First-principles data

Compound, Symmetry, Method, Result
FeAl2Si2, C2/m, DFT-r2SCAN, shear modulus of elasticity 83.9 GPa; Young's modulus 209 GPa; Poisson's ratio σ 0.25; theoretical density 3.96 g cm⁻³; incompressibility K 137 GPa; universal anisotropy index A^U 0.25
Mg4VO5, I4/m, DFT-r2SCAN, minimum spin-wave velocity 1.4 km/s
InRuO4, P21/c, DFT-r2SCAN, molecular-field ordering temperature 305 K; Weiss temperature -346 K; bandwidth of spin-wave excitations 68 meV; fastest spin-wave speed 29 km/s
Ti3V3Au2, R32, DFT-r2SCAN, zz component of the Au electric-field-gradient tensor in its principal axis system -2.47 ×10²¹ V/m²; EFG asymmetry parameter η at the Au site 0.00; Au quadrupolar coupling constant CQ (absolute value) 32.7 MHz; highest pure quadrupole resonance frequency of gold 16.4 MHz